{"formula": "(010) MgHgZnS3 surface", "sg": "Imm2", "case": "4.0 Å thick film", "xc": "HSEsol", "electron affinity [eV]": 3.6}
{"formula": "K2PdF4", "sg": "C2/m", "case": "(110) surface, 15.0 Å film", "xc": "MS1", "electron affinity [eV]": 2.0}
{"formula": "TlCl2Br", "sg": "Cm", "case": "atomically thin sheet, layer count 1", "xc": "HSE06+D3", "remark": "doubtful", "electron affinity [eV]": 5.1}
{"formula": "(11-20) InGaPSb surface", "sg": "P3m1", "case": "8.4 Å thick film", "xc": "PBEsol+D3(BJ)", "electron affinity [eV]": 3.9}